A Sr-for-In substitution (SrIn) in ZnInGaO4 (indium gallium zinc oxide) (R3m) (ordered model, charge -1) was studied in PBEsol (remark: its small supercell probably lowers the symmetry), where its minimum principal value of the onsite force-constant tensor Φii of the strontium atom equals 5.7 eV/Å², its middle eigenvalue of the on-site force-constant matrix of Sr equals 13.4 eV/Å² and its maximum principal value of the onsite force-constant tensor Φii of the strontium atom equals 13.4 eV/Å².